rhombohedral VInCGe [R3m, #160], isolated sheet, 3 layers; rev-vdW-DF2; nearest-neighbor distance averaged over all atoms 2.319 Å; out-of-plane distance between the outermost atoms 21.36 Å; average layer spacing d_avg 8.207 Å
antimony(III) selenide, isolated sheet; PBEsol; nearest-neighbor distance averaged over all atoms 2.692 Å; out-of-plane distance between the outermost atoms 6.027 Å; cell length a 3.972 Å; b lattice parameter 9.943 Å; average Se nearest-neighbor distance 2.698 Å
(11-20)-oriented hexagonal CeBaN2 surface [P6_3/mmc, #194], 7.3 Å film; HSE06; nearest-neighbor distance averaged over all atoms 2.293 Å; distance between the top and bottom atomic planes of the slab 6.316 Å; minimum distance between any two atoms 2.144 Å
(110)-oriented tetragonal VHf2C3 surface [I4/mmm, #139], 4.5 Å film; r²SCAN; nearest-neighbor distance averaged over all atoms 2.093 Å; distance between the top and bottom atomic planes of the slab 2.244 Å; minimum distance between any two atoms 1.925 Å
(11-20)-oriented trigonal Al3BN2P2 surface [P3m1, #156], 6.6 Å film; r²SCAN; nearest-neighbor distance averaged over all atoms 1.825 Å; distance between the top and bottom atomic planes of the slab 6.407 Å; minimum distance between any two atoms 1.409 Å
(100)-oriented orthorhombic Au2K2Cs surface [Cmc2_1, #36], 5.1 Å film; r²SCAN; nearest-neighbor distance averaged over all atoms 3.167 Å; distance between the top and bottom atomic planes of the slab 4.186 Å; minimum distance between any two atoms 2.828 Å
(100)-oriented tetragonal Co2Ti2Y surface [I4/mmm, #139], 16.4 Å film; r²SCAN; nearest-neighbor distance averaged over all atoms 2.435 Å; distance between the top and bottom atomic planes of the slab 14.34 Å; minimum distance between any two atoms 2.207 Å
(11-20)-oriented rhombohedral In4P3Sb surface [R3m, #160], 4.3 Å film; r²SCAN; nearest-neighbor distance averaged over all atoms 2.530 Å; distance between the top and bottom atomic planes of the slab 3.298 Å; minimum distance between any two atoms 2.485 Å
CV2 [Pbcn], (001) surface, 12.5 Å film; r²SCAN; nearest-neighbor distance averaged over all atoms 1.983 Å; distance between the top and bottom atomic planes of the slab 10.96 Å; minimum distance between any two atoms 1.948 Å
(001)-oriented tetragonal SnNb2 surface [I4/mmm, #139], 9.1 Å film; r²SCAN; nearest-neighbor distance averaged over all atoms 2.753 Å; distance between the top and bottom atomic planes of the slab 7.071 Å; minimum distance between any two atoms 2.718 Å
(100)-oriented orthorhombic GaIr2YCa surface [Imm2, #44], 10.1 Å film; r²SCAN; nearest-neighbor distance averaged over all atoms 2.639 Å; distance between the top and bottom atomic planes of the slab 8.527 Å; minimum distance between any two atoms 2.459 Å
(111)-oriented L12 Pd3Mn surface, 6.7 Å film; PBEsol; nearest-neighbor distance averaged over all atoms 2.696 Å; distance between the top and bottom atomic planes of the slab 4.448 Å; minimum distance between any two atoms 2.688 Å